transition-state theory on HSE06-D3(BJ)//r²SCAN+rVV10 gives the reaction OctPO3H2 → C8H18O3P* + H* (by O-H scission; OctPO3H2 = octylphosphonic acid) on a-HfO2 with an OH site density of 6.7 sites/nm² (2.39 nm² cell, gas at 10 Pa) (remark: r2SCAN+rVV10 missed its lab check on sticking probabilities; a lower path may exist; one patch of a glass that a learned potential made; with estimated vibrations) a log10 of the rate constant of the reaction from the adsorbed state in s⁻¹ (250 °C) of 12.9.
r²SCAN+rVV10 gives MoCl5 adsorbed on a full inhibitor layer of CF3C2H4SH (bound by CF3C2H4SH → C3H4SF3* + ½ H2; 5.6 per nm²) on clean (100)-oriented TiN surface (1.78 nm² cell) (remark: not checked against measurements) a molecular adsorption energy (negative if bound) of -0.35 eV.